Q: What does r2SCAN+rVV10 give for SrGe2I6 (space group #12) (+2% equibiaxial strain in (001), other strain components zero)?
A: The average nearest-neighbor distance is 3.043 Å, the shortest bond length from I to its first coordination sphere is 2.972 Å and the distance from iodine to the furthest atom in its first coordination sphere is 3.299 Å.

Task: estimate the r2SCAN meta-GGA result for ZrTi7N4 (space group #38) (ε = +2.4% along [100], all other strain components zero).
Answer: average nearest-neighbor distance 2.090 Å, shortest bond length from N to its first coordination sphere 2.044 Å and distance from nitrogen to the furthest atom in its first coordination sphere 2.231 Å

Q: What does rVV10 give for VCdBr4 (space group #12) (spin spiral, turn angle 120°)?
A: The average nearest-neighbor distance is 2.689 Å.

Q: What does r2SCAN meta-GGA give for LaTiO3 (space group P3m1) (on the lattice of LaScO3)?
A: The average nearest-neighbor distance is 2.185 Å and the average nearest-neighbor distance at the 4-coordinate Ti site is 2.098 Å.

Task: estimate the HSE06 hybrid DFT result for monoclinic AlNbO4 (space group #12) (+3% shear deformation between [100] and [010]).
Answer: average nearest-neighbor distance 1.854 Å, shortest bond length from Nb to its first coordination sphere 1.780 Å and distance from niobium to the furthest atom in its first coordination sphere 2.305 Å

Task: estimate the HSE06 hybrid DFT result for Cd3SnSi2O8 (space group #12) (at the lattice parameters of Mg3SnSi2O8).
Answer: average nearest-neighbor distance 1.777 Å and mean first-shell distance at the Cd site 2.205 Å

Task: estimate the r2SCAN meta-GGA result for Ta2Ag3 (space group #139) (at the lattice parameters of Ta2Cu3).
Answer: average nearest-neighbor distance 2.676 Å and average nearest-neighbor distance at the 12-coordinate Ag site 2.711 Å

Q: What does DFT (PBEsol) give for TiSiC2 (space group #186) (+2.4% shear deformation between [0001] and [11-20])?
A: The average nearest-neighbor distance is 1.912 Å, the shortest bond length from Ti to its first coordination sphere is 1.963 Å and the distance from titanium to the furthest atom in its first coordination sphere is 2.103 Å.

Q: What does HSE06 hybrid DFT give for Mg6GeO8 (space group #225) (+1.6% equibiaxial strain in (001), other strain components zero)?
A: The average nearest-neighbor distance is 2.011 Å, the shortest bond length from Mg to its first coordination sphere is 2.095 Å and the distance from magnesium to the furthest atom in its first coordination sphere is 2.139 Å.

Task: estimate the r2SCAN meta-GGA result for Ni8Mg (space group #139) (at the lattice parameters of Ni8Al).
Answer: average nearest-neighbor distance 2.413 Å and average nearest-neighbor distance at the 12-coordinate Mg site 2.511 Å

Q: What does DFT (PBEsol) give for Mn2Co21B6 (space group #225) (+1.5% equibiaxial strain in (001), other strain components zero)?
A: The average nearest-neighbor distance is 2.098 Å, the shortest bond length from Mn to its first coordination sphere is 2.349 Å and the distance from manganese to the furthest atom in its first coordination sphere is 2.349 Å.

Task: estimate the r2SCAN meta-GGA result for Sr8AuN4 (space group R-3m) (+2.4% shear strain between [11-20] and [0001]).
Answer: average nearest-neighbor distance 2.645 Å, shortest bond length from Sr to its first coordination sphere 2.597 Å and distance from strontium to the furthest atom in its first coordination sphere 2.628 Å